Simulation summary

r²SCAN with spin–orbit coupling run on LuPdIn (space group P-62m), r2SCAN structure finished: Fermi velocity averaged over the Fermi surface = 5.22 ×10⁵ m/s